crystal & space group & case & functional & remark & result \\
\hline
β-silicon nitride & P6$_3$/m & Au replacing Si (AuSi), total magnetization (μB): 1 for q = 0, 0 for q = -1 & r2SCAN & the spin is unsure; from an extrapolated curve; such barriers missed their lab check, and real ones can be far lower & classical barrier for hole capture at charge state -1 (configuration-coordinate diagram) 0.07 eV \\
monoclinic HfO2 & P21/c & Te on O's site, on the O site with 3 Hf neighbours at a mean 2.08 Å, net spin 1 μB at charge +1 and 0 μB at charge 0 & HISS & it has rearranged away from the named sites; one charge is never the lowest (negative U); the host also self-traps holes; from an extrapolated curve; such barriers missed their lab check, and real ones can be far lower & classical barrier for hole capture at charge state 0 (configuration-coordinate diagram) 1.69 eV \\
c-silicon & - & complex formed by substitutional S and a Ni interstitial defect (S$_{Si}$–Ni$_{i}$), spin state with total moment 0 μB for defect charge 0 and 1 μB for defect charge -1, metastable form of the defect at charge 0 & r2SCAN & it has rearranged away from the named sites; such barriers missed their lab check, and real ones can be far lower & classical barrier for electron capture at charge state 0 (configuration-coordinate diagram) 0.06 eV; activation barrier for capture of an electron at charge 0, Marcus model 0.07 eV; E$_b$ (Marcus), hole capture, q = -1 0.64 eV \\
IGZO & P2/m & complex formed by a Ga vacancy and a H interstitial defect (V$_{Ga}$–H$_{i}$), ordered cations, spin moment of 1 μB in the -1 charge state and 0 μB in the -2 charge state & r2SCAN & one charge is never the lowest (negative U); such barriers missed their lab check, and real ones can be far lower & classical barrier for electron capture at charge state -1 (configuration-coordinate diagram) 0.20 eV; activation barrier for capture of an electron at charge -1, Marcus model 0.23 eV; E$_b$ (Marcus), hole capture, q = -2 0.04 eV \\